When Pt on Ga's site in InGaZnO4 (P2/m) (Ga and Zn ordered in rows, charge +2, spin 1/2, about C1 symmetry, nucleus: O with 1 Pt at 1.91 Å, 1 Ga at 1.93 Å and 1 Zn at 2.11 Å, 1.91 Å from the atom with the most spin) is calculated with DD-PBE0 on HSE06 geometries, the isotropic ¹⁷O hyperfine coupling a is -33.0 MHz, the axial ¹⁷O hyperfine coupling b (A∥ = a + 2b) is -22.7 MHz, the quadrupole coupling eQVzz/h of ¹⁷O is 9.93 MHz and the net spin on the atom (in its Voronoi cell) is 0.128 electrons.
When RuF4 adsorbed on CsCl-type RuSi(110) with Ru/Si termination is calculated with detailed balance with unit sticking on optB88-vdW//rev-vdW-DF2 (remark: the same calculation in rev-vdW-DF2 missed its lab check on binding energies), the log10 of the desorption rate constant in s⁻¹ (200 °C) is -24.4, the log10 of the desorption rate constant in s⁻¹ (300 °C) is -16.9 and the log10 of the desorption rate constant in s⁻¹ (400 °C) is -11.6.
We ran CCSD(T) with measured sublimation enthalpies on the reaction MoO2(acac)2(g) + 2 O2(g) → Mo(s) + 10 CO(g) + 7 H2(g) (acac: acetylacetonate) and found that its reaction enthalpy at 298 K is 0.79 eV.
When a Br atom (bonded to Zr of the surface; accepting 2 H bonds from O) of reacted HBr (split into Br (on Zr) and H (on O)) on monoclinic ZrO2(-111) hydroxylated to 4.5 bridged OH groups/nm² (coverage = 0.75/nm2) is calculated with r2SCAN ΔSCF on r2SCAN+rVV10 geometries (remark: not checked against measurements; other products may be lower), the core-level Br 3d5/2 binding-energy shift (relative to Br bonded to H in gaseous HBr) is -4.14 eV, the initial-state part of the Br 3d5/2 shift (relative to Br bonded to H in gaseous HBr) is -1.78 eV and the final-state (screening) part of the Br 3d5/2 shift (relative to Br bonded to H in gaseous HBr) is -2.36 eV.
We ran rev-vdW-DF2 on the band of the O-H stretch of hydrogen-bonded OH bonded to Si (the higher in wavenumber of 2 such; one mode per cell) at the reacting site after the step O-H* + Hf(MeCp)2Me(OMe) → O-Hf(MeCp)2(OMe)* + CH4 on alpha-cristobalite SiO2 (101) surface carrying 4.9 × 10¹⁴ single silanols/cm² (computational cell 1.6 nm² in area) (remark: such values missed their lab check in r2SCAN+rVV10; the product may have lower forms) and found that its harmonic wavenumber is 3378 cm-1.
We ran r2SCAN on r2SCAN+rVV10 geometries on a substrate-free Hf0.5Zr0.5O2 film with a thickness of 8 cation layers, cut parallel to the (111) plane of the polar Pca21 crystal (polar direction c, Hf/Zr/Hf/Zr plane sequence, per 45 Å² cell the positive face gains 1 F⁻ and the negative face has as many O replaced with F) (remark: not checked against measurements) and found that its surface energy (mean of both faces, relative to the crystal and free HF and H2O at 0 K) is 0.8 J/m², its energy relative to the bulk monoclinic (P21/c) phase and free HF and H2O at 0 K is 201.7 meV per cation, its energy of the crystal that it was cut from relative to the bulk monoclinic (P21/c) phase is 54.6 meV per cation, its energy change from the bare film (per pair of charges put on the faces, taking up HF and giving off H2O, negative if favorable) is -3.791 eV and its vacuum level at the polarization's positive face minus that at its negative face is 0.71 eV.
We ran HSE06 ΔSCF on r2SCAN+rVV10 geometries on a Cl atom (bonded to Bi; one of 3 alike) of gaseous bismuth trichloride (BiCl3) (isolated gas-phase molecule) (remark: its lab check passed, but lacked some of these elements) and found that its core-level Cl 2p3/2 binding energy (from the vacuum level, calibrated to one measured line) is 205.37 eV and its core-level Cl 2p3/2 binding-energy shift (relative to Cl bonded to H in gaseous HCl) is -2.02 eV.
When the reaction C2* → 2 C* on Si-terminated MnP-type RhSi(011) (axes b < a < c) is calculated with rev-vdW-DF2 (remark: not checked against measurements), the reaction energy (each species adsorbed separately) is 1.30 eV.
When the reaction CCCHCHCHCHCHO* → CCCHCHCHCHCO* + H* on Cu(111) is calculated with harmonic transition-state theory on r2SCAN+rVV10//rev-vdW-DF2 (remark: the same calculation in rev-vdW-DF2 missed its lab check on barriers), the log10 of the forward rate constant in s⁻¹ (200 °C) is -0.3, the log10 of the forward rate constant in s⁻¹ (300 °C) is 2.2, the log10 of the forward rate constant in s⁻¹ (400 °C) is 4.0 and the log10 of the backward rate constant in s⁻¹ (300 °C, per site at unit coverages) is 7.9.
When hydrogen in an interstitial position (H(i)) in cubic boron nitride (F-43m) (charge +1, atom: N with 1 H at 1.01 Å and 3 B at 1.56 Å, 1.0 Å from the defect) is calculated with r2SCAN ΔSCF (remark: such values missed their lab check), the core-level N 1s binding-energy shift (relative to the perfect crystal) is 1.47 eV, the initial-state part of the N 1s shift (relative to the perfect crystal) is 1.53 eV and the final-state (screening) part of the N 1s shift (relative to the perfect crystal) is -0.06 eV.
When the Mg + Tl system (two neutral atoms in free space) (lowest potential curve found, separated-atom asymptote set to zero) is calculated with scalar-relativistic Hartree-Fock (remark: not checked against measurements), the interaction energy (0.25 Å apart) is 9205.5 eV, the interaction energy (0.3 Å apart) is 5916.3 eV, the interaction energy (0.35 Å apart) is 3998.4 eV, the interaction energy (0.4 Å apart) is 2802.4 eV, the interaction energy (0.45 Å apart) is 2008.6 eV and the interaction energy (0.5 Å apart) is 1463.0 eV.
When a Si atom (bonded to 4 O, and to 2 O of the surface) of intact adsorbed Si(OEt)4 on hydroxylated monoclinic HfO2(-111), with 2.3 terminal OH and 2.3 bridging OH per nm² (coverage 0.76 per nm²) is calculated with HSE06 ΔSCF on r2SCAN+rVV10 geometries (remark: its lab check passed, but had no case like this), the core-level Si 2p3/2 binding energy (from the vacuum level of the adsorbate-free surface, calibrated to one measured line) is 107.48 eV.